Simulation summary

According to DFT-HSE06, HgGa4As4S (space group R3m, No. 160) has a theoretical lowest direct bandgap of 1.16 eV.
According to r2SCAN+rVV10, the (-121) facet of Hg7PtIn32Se24 (space group P1, No. 1) has a specific surface energy of 0.42 J/m2.
According to DFT-HSE06, Ba2GeSe4 (space group P21/m, No. 11) has a theoretical band gap E_g of 2.35 eV.
At the r2SCAN+D4 level, As2Se6S (space group C2/m, No. 12) shows a theoretical band gap E_g of 0.00 eV.
According to BEEF-vdW, on RPBE's structures, the (111) surface of MoZn7 (space group Fm-3m) has an adsorption energy ΔE_H calculated with the BEEF-vdW functional of -0.45 eV.
According to r2SCAN0, Bi11SnF36 (space group C2, No. 5) (remark: the magnetic order is undecided) has a largest atom-resolved magnetic moment of 0.17 Bohr magnetons and a saturation magnetic polarisation J_s of 0.02 T.
At the DFT-r2SCAN level, Mo2As3 (space group C2/m, No. 12) shows a ΔH_f of -0.30 eV per atom.
According to DFT-r2SCAN, the (110) facet of PbHf2O5 (space group Cmmm, No. 65) has a specific surface energy of 0.85 J/m2.
At the DFT-r2SCAN level, BiInO2 (space group P63/mmc, No. 194) shows a ΔH_f of -1.36 eV per atom.
At the r2SCAN+rVV10 level, Mg3ZnSe4 (space group P-43m, No. 215) shows an equilibrium crystal shape (ECS) elongation of 1, a flatness of the crystal's equilibrium form of 1, a largest {hkl} Wulff area fraction of 100 %, a Wulff-averaged surface energy of 0.608 J/m2, an energy of formation for a particle 5 nanometres in size of -1.155 eV per atom and a sphericity of the equilibrium crystal shape of 0.90.
According to DFT-r2SCAN, ZrNb2C3 (space group P-3m1, No. 164) (rich: C) has a surface energy of the most stable facet and termination in the C-rich limit of 1.59 J/m2 and an electron work function for the energetically most favorable surface orientation and termination in the carbon-rich limit of 3.46 eV.
According to r2SCAN+rVV10, Na2Sn(OH)6 (sodium hexahydroxostannate(IV)) (space group R-3, No. 148) has a K_0 of 37 GPa.